{"compound": "Zr5Ir6Zn", "space_group": "Immm", "method": "r2SCAN", "ratio of absorption cross-section to particle volume for a small sphere suspended in water at wavelengths of 400 to 700 nm [μm²/μm³]": 12, "ratio of absorption cross-section to particle volume for a small sphere suspended in water at wavelengths of 700 to 1350 nm [μm²/μm³]": 4.6}
{"compound": "Hf3ZrPt12", "space_group": "P4/mmm", "method": "r2SCAN", "spectral extent of optical hyperbolicity [eV]": 0.00, "interband ε2 averaged over 800–2500 nm": 9.1}
{"compound": "Ba2SrGa2Sn2", "space_group": "Immm", "method": "r2SCAN", "magnitude of e²qQ/h at the Sr site [MHz]": 4.50, "highest Sr NQR frequency [MHz]": 0.709, "electric field gradient Vzz at Ga [×10²¹ V/m²]": -4.88, "EFG asymmetry parameter η at the Ga site": 0.28, "magnitude of e²qQ/h at the Ga site [MHz]": 20.2, "highest Ga NQR frequency [MHz]": 10.2}
{"compound": "MgPd5Cu2", "space_group": "I4/mmm", "method": "r2SCAN", "shear modulus of elasticity [GPa]": 46.5, "Young modulus [GPa]": 127, "Poisson ratio": 0.37, "D_calc [g/cm^3]": 9.99, "bulk modulus of elasticity [GPa]": 159, "universal anisotropy index (5G_V/GR + KV/KR − 6)": 3.7}
{"compound": "Ag3ZnF6", "space_group": "P2_1/c", "method": "r2SCAN", "stiffness matrix element C44 [GPa]": 18.6, "stiffness matrix element C55 [GPa]": 11.8, "stiffness matrix element C66 [GPa]": 24.0, "stiffness matrix element C15 [GPa]": 10.4, "stiffness matrix element C25 [GPa]": 7.2, "stiffness matrix element C35 [GPa]": -1.5}
{"compound": "Li2NpSe3", "space_group": "Cmmm", "method": "r2SCAN", "effective mass of electrons [m0]": 6.30}
{"compound": "Na2ThSnTe4", "space_group": "P2/m", "method": "r2SCAN+rVV10", "electric field gradient Vzz at Th [×10²¹ V/m²]": -12.1, "EFG asymmetry parameter η at the Th site": 0.53, "magnitude of e²qQ/h at the Th site [MHz]": 909, "highest Th NQR frequency [MHz]": 260, "electric field gradient Vzz at Sn [×10²¹ V/m²]": 3.06, "EFG asymmetry parameter η at the Sn site": 0.07}
{"compound": "tetragonal La2CoO4", "space_group": "I4/mmm", "method": "r2SCAN+U", "net magnetization [μB/atom]": 0.00}
{"compound": "LiV4O10", "space_group": "P1", "method": "r2SCAN+U shifted to the HSE06 gap", "calculated offset of the absorption onset above the band gap [eV]": 0.11, "direct-transition absorption onset at α = 10 × 10⁴ cm⁻¹ [eV]": 3.47, "α at 589 nm (direct transitions only) [per μm]": 0.00, "photovoltaic efficiency limit of a 0.5 μm film from direct optical transitions [%]": 9.1}
{"compound": "Na5AlS4", "space_group": "P21/m", "method": "r2SCAN", "effective mass of electrons [m0]": 0.33}
{"compound": "Sr3MnSb2O9", "space_group": "P-3m1", "system": "121Sb Mössbauer spectrum", "method": "r2SCAN", "Sb IS vs. InSb [mm/s]": 7.33, "Sb quadrupole coupling constant [mm/s]": -2.04, "electric field gradient Vzz at Sb [×10²¹ V/m²]": 4.65, "EFG asymmetry parameter η at the Sb site": 0.01}
{"compound": "Nb6SnTe", "space_group": "Pm-3", "method": "r2SCAN", "distance between nearest niobium atoms [angstrom]": 2.63, "Nb–Te nearest-neighbor distance [angstrom]": 2.95, "Nb–Sn nearest-neighbor distance [angstrom]": 2.96}
{"compound": "La2PdAu3", "space_group": "Pmm2", "method": "r2SCAN", "La 5d electron count per atom (filled states)": 2.1, "La 5d-band center vs. EF (occupied states) [eV]": -2.75, "La 4f electron count per atom (filled states)": 0.2, "La 4f-band center vs. EF (occupied states) [eV]": -2.42, "Pd 4d electron count per atom (filled states)": 9.3, "Pd 4d-band center vs. EF (occupied states) [eV]": -2.78}
{"compound": "EuPd3B", "space_group": "Pm-3m", "method": "r2SCAN", "net magnetization [μB/atom]": 0.00}
{"compound": "PdPt3Ge4", "space_group": "Pm", "method": "r2SCAN", "bare intraband plasma frequency ħω_p [eV]": 4.48, "lowest unscreened intraband plasma energy over electric-field directions [eV]": 4.04, "lowest plasmon energy ħω_pl [eV]": 18.31, "fraction of incident sunlight absorbed by an opaque specimen [%]": 45, "daylight transmission at 10 nm thickness [%]": 20, "spectral extent of optical hyperbolicity [eV]": 0.00}
{"compound": "PbNi(SeO3)2", "space_group": "Cmc21", "method": "HSE06", "calculated lowest direct bandgap [eV]": 4.85, "calculated band gap in the presence of spin-orbit coupling [eV]": 4.57}